compound; system; functional; remark; result
OH-terminated amorphous SiO2 (4.1 OH nm⁻²); "reaction OctSH → C8H17S* + H* (by S-H scission, opening one of the surface's Si-O bonds; OctSH = 1-octanethiol), 2.90 nm² of surface per supercell"; r2SCAN+rVV10; "this method missed its lab check on barriers; a lower path may exist; one patch of a glass that a learned potential made; the slab has a lower form"; "activation barrier from the adsorbed state 1.80 eV; TS energy relative to separated reactants 0.76 eV"
clean stepped Si(001)-2×1 with rebonded SB steps; reaction Si2H6(g) → Si2H5* + H* (dissociative adsorption) at two neighbouring rebonded atoms at a step's foot (bare Si and bare Si), slab model with a 4.73 nm² lateral cell; RPBE//r2SCAN+rVV10; "r2SCAN+rVV10 missed its lab check on barriers; other bonds change too; the steps were kept buckled, though a level form with spins is lower in some methods"; "activation energy from the adsorbed state 0.18 eV; overall barrier height, largest energy difference between any state and a later, higher one 0.23 eV"